Calculated properties

With Boltzmann equation in PBEsol, we obtain for LaY3Sc4O12 (space group Pm) (temperature: 300) an average lattice thermal conductivity at 300 K from the Boltzmann transport equation (PBEsol) of 2.68 W/(m K), a phonon thermal conductivity κ_ph in the direction where it is lowest, from the Boltzmann equation with the PBEsol functional at 300 K of 2.47 W/(m K), a PBEsol-BTE phonon thermal conductivity anisotropy factor (maximum/minimum) at T = 300 K of 1.16, an average phonon linewidth-to-frequency ratio at 300 K from the Boltzmann transport equation with PBEsol of 4.07 % and an interband tunnelling share of κ_lat at 300 K (Boltzmann equation, PBEsol functional) of 23.57 %. Calculations on cubic BiRhTe (space group P213) with r2SCAN meta-GGA yield a r2SCAN-BTE phonon thermal conductivity at 300 K, maximised over all directions of 9.60 W/(m K). With fully quasi-harmonic phonons in HSE06 (with r2SCAN's k-mesh correction), we obtain for B31 RhGe a full-QHA orientation-averaged linear expansion coefficient α_L at 300 K with the HSE06 hybrid functional of 12.5 ppm/K. Calculations on rhombohedral BaPb3Te4 (space group R-3m) with r2SCAN+rVV10 yield a total magnetic moment per atom of 0.00 μB per atom. Calculations on monoclinic KVO2(TeO4)·H2O (space group P21/c) with r2SCAN meta-GGA yield a κ_L along a at 300 K (BTE, r2SCAN) of 1.27 W/(m K), a lattice thermal conductivity along the b axis at 300 K (BTE, r2SCAN) of 1.15 W/(m K), a lattice thermal conductivity along [001] at 300 K obtained by solving the BTE with r2SCAN force constants of 1.48 W/(m K), a Λ_50 at 300 K (phonon BTE, r2SCAN) of 8.7 nm, an isotope-pure κ_ph at T = 300 K, averaged over directions (BTE, r2SCAN) of 1.23 W/(m K) and a four-phonon contribution to the total scattering rate of heat-carrying phonons at 300 K (BTE, r2SCAN) of 16.0 %. Calculations on tetragonal La5SiTe4 (space group I4/m) with r2SCAN meta-GGA yield an energy width ΔE of the transparent range above the lowest plasmon resonance of 0.00 eV, an energy width of the hyperbolic regime of 0.00 eV, a chroma C* of 2, a L* of 57, a CIELAB red–green component of 1 and a b* (yellowness/blueness) of -2. Experiment gives MgSO4 (Cmcm) a density of 2.93 g/cm³. Calculations on MgSO4 (space group Cmcm) with r2SCAN+U+rVV10 yield a crystal density of 3.07 g/cm^3 and an energy relative to competing phases of -92 meV atom⁻¹. Calculations on the (001) surface of Na5GaGe2 (space group P21/m) with r2SCAN meta-GGA yield an ionisation energy of 2.66 eV. Calculations on orthorhombic FeAs2S4 (space group Pnma) with r2SCAN meta-GGA (remark: without LO-TO splitting) yield a maximum zone-center phonon frequency (no LO-TO splitting) of 390 1/cm. Calculations on monoclinic P2TeSe2(001) surface (space group C2/m) with r2SCAN+rVV10 yield a surface energy of 0.21 J/m^2. With r2SCAN meta-GGA, we obtain for cubic CoNi3Si8 (space group Pm-3m) a degree of cancellation of the positive thermal expansivity contribution by negative-γ phonon modes at T = 300 K (r2SCAN meta-GGA) of 0.00 %, an orientationally averaged coefficient of linear thermal expansion α_L at 300 K from fully quasiharmonic r²SCAN calculations of 9.5 ppm/K and a thermal mismatch stress per kelvin on silicon (r2SCAN thermal expansion) of 2.03 MPa/K. Calculations on monoclinic CdSb2F8 (space group C2/m) with optB86b-vdW yield a crystal density of 4.86 g/cm^3 and an energy relative to competing phases of 18 meV atom⁻¹. Calculations on monoclinic SrCaYRuO6 (space group Pc) with r2SCAN meta-GGA yield a ΔE_f of -2.73 eV atom⁻¹. With r2SCAN meta-GGA, we obtain for orthorhombic Hf4PdCu (space group Cmmm) a V/N of 19.0 Å3/atom. With HSE06 hybrid DFT, we obtain for monoclinic TlHPO3 (space group P21/c) a theoretical band gap E_g of 4.36 eV. Calculations on monoclinic Rb4RuO5(100) surface (space group C2) with r2SCAN meta-GGA yield a surface energy of 0.37 J/m^2.